r²SCAN predicts that lithium metaplumbate (Li2PbO3) (C2/c) has a formation energy of -1.6 eV per atom.
r²SCAN gives strontium hexafluorogermanate (SrGeF6) (R-3m) a formation energy of -3.3 eV per atom.
r²SCAN predicts that H2 Hf2 Pd1 (I4/mmm) has a formation energy of -0.6 eV per atom.
r²SCAN predicts that As1 Ga2 In1 Te3 (Cm) has a formation energy of -0.4 eV per atom.
r²SCAN gives magnesium metasilicate (MgSiO3) (R3c) a formation energy of -2.9 eV per atom. As measured, MgSiO3 (Pbca) has a formation enthalpy of -1546 kJ/mol, or -3.2037 eV/atom (298 K).
r2SCAN+rVV10 predicts that barium hydride iodide (BaHI) (P-6m2) has a formation energy of -1.4 eV per atom.
r²SCAN predicts that Ruddlesden–Popper Ba3Sn2O7 has a formation energy of -2.6 eV per atom.
r²SCAN gives LuCuTeSe (P3m1) a formation energy of -1.1 eV per atom.